diamond cubic Si [Fd-3m], Se on Si's site next to Zn on Si's site, charge 0, atom: Se with 3 Si at 2.45 Å and 1 Zn at 2.63 Å, part of the defect / r2SCAN ΔSCF (remark: such values missed their lab check, which had only other elements; one k-point can split like atoms by about 0.3 eV) / initial-state term of ΔEB(Se 3d) (reference: Se on the Si site, defect charge 0): 0.20 eV